Computed values

When beta-Ga2Se3 (biaxially strained by +4.5% in the (010) plane) is calculated with DFT-PBEsol, the theoretical smallest direct gap is 0.917 eV. Experiment gives unstrained Ga2Se3 (β, Cc) a band gap of 1.98 eV (300 K, electrical). When SiH3I (Cmc2_1) (at a pressure of 4 GPa) is calculated with rVV10, the theoretical smallest direct gap is 3.533 eV. We ran DFT-HSE06 on Rb2K2BeAsP (R3m) (-1% [11-20] uniaxial strain) and found that its theoretical smallest direct gap is 1.584 eV. When CsYO2 (P6_3/mmc) is calculated with TM, the theoretical smallest direct gap is 3.105 eV. When Cd2Sn2As2BiSb (C2) is calculated with DFT-HSE06 (remark: doubtful: the gap is so narrow that the bands may be crossed or inverted), the theoretical smallest direct gap is 0.125 eV. When Tl3VO4 (Imm2) (-1.5% uniaxial strain along [100]) is calculated with GW (G0W0 from HSE06), the theoretical smallest direct gap is 4.234 eV. When Au2CaGeSe2Te2 (C2) (same cell size and shape as Au2CaSiSe2Te2) is calculated with DFT-HSE06, the theoretical smallest direct gap is 0.216 eV. When B3 AlP is calculated with r²SCAN0, the theoretical smallest direct gap is 5.225 eV. Measurements on AlP (F-43m) find a smallest direct gap of 3.63 eV (zincblende, 4 K, optical).